Simulation summary

[hybrid DFT (HSE06)] Pd10ZnIn (C2/m): ΔEf = -0.39 eV per atom
[DFT (r2SCAN)] Ag5Li (Pmmm): ΔEf = -0.07 eV per atom
[DFT (LDA)] GaBP2 (P3m1) (remark: doubtful: it includes the strain energy of another functional's geometry): ΔEf = -0.12 eV per atom
[optB88-vdW] GaInNAs (Pmn21) (remark: doubtful: it includes the strain energy of another functional's geometry): ΔEf = -0.16 eV per atom
[PET-OMat-S (machine-learned potential)] MoTaAlC (P63mc): ΔEf = -0.38 eV per atom
[DFT (r2SCAN)] ZrZn2Ge (P4/mmm): ΔEf = -0.41 eV per atom
[PET-OMat-S (machine-learned potential)] molybdenum triboride (R-3m): ΔEf = -0.31 eV per atom
[DFT (PBEsol)] ordered Al0.25Ga0.75P0.75As0.25 (R3m): ΔEf = -0.41 eV per atom
[PET-OMat-S+D3(BJ) (machine-learned potential)] HfZr2S4Se2 (P-3m1): ΔEf = -1.57 eV per atom
[MACE-MPA-0 (machine-learned potential)] ordered Mg0.4Zn0.6O (R3m): ΔEf = -2.04 eV per atom
[DFT (r2SCAN)] Pb5Sn3 (R3m): ΔEf = 0.13 eV per atom
[hybrid DFT (HSE06)] Cd3Pt4Hg (I4/mmm): ΔEf = -0.39 eV per atom